Simulation summary

DFT-HSE06 run on hexagonal La2O3 (P-3m1), interstitial P (remark: this charge state isn't settled) finished: minimum P–O interatomic distance in charge state +5 = 1.53 Å, minimum P–O interatomic distance in charge state +3 = 1.60 Å, minimum P–O interatomic distance in charge state -1 = 1.68 Å
DD-RSH-CAM run on ferroelectric LiTaO3 (R3c), interstitial P finished: minimum P–O interatomic distance in charge state +5 = 1.70 Å, minimum P–O interatomic distance in charge state +3 = 1.64 Å, minimum P–O interatomic distance in charge state -1 = 1.74 Å, minimum P–Li interatomic distance in charge state -3 = 2.27 Å